Simulation summary

K4ThSe4 (space group C2/m, #12); HSE06; mean distance from the Se site to its first shell of neighbours: 3.138 Å